compound  case  functional  remark  Arrhenius activation energy of the reaction from the adsorbed state (250 °C) [eV]  log10 of the rate constant of the reaction from the adsorbed state in s⁻¹ (250 °C)  log10 of the reverse rate constant in s⁻¹ (250 °C)  log10 of the reaction probability per collision (250 °C)
amorphous SiO2 with 4.1 OH per nm², carrying the product of O-H* + Ru(PhEt)(Et-chd) → O-Ru(PhEt)(Et-chd·H)*  reaction Ru(PhEt)(Et-chd·H)* + H2 → RuH(PhEt)* + Et-chd·H2, 1.45 nm² cell, gas at 10 Pa  transition-state theory on ωB97M-V//r2SCAN+rVV10  not checked against measurements; a higher saddle may lie on the way; a lower path may exist; one patch of a glass that a learned potential made; the precursor's own reaction is doubtful; the slab has a lower form  0.67  5.1  1.3  -8.0